First-principles data

Compound	Symmetry	System	Theory	Remark	Principal ²⁹Si hyperfine value (smallest in size) [MHz]	Principal ²⁹Si hyperfine value (middle in size) [MHz]	Principal ²⁹Si hyperfine value (largest in size) [MHz]
4H-SiC	P6₃mc, no. 186	complex of a beryllium dopant on a silicon site and a fluorine dopant on a carbon site, 4H polytype, charge 0, spin 1/2, on the hexagonal site of Si and the quasi-cubic site of C, about C1 symmetry, nucleus: Si with 3 C at 1.83 to 1.85 Å and 1 F at 1.85 Å, 3.45 Å from the atom with the most spin	DFT-HSE06	this charge is never the stable one; the isotropic part lacks core polarization	-1.10	-1.75	-17.2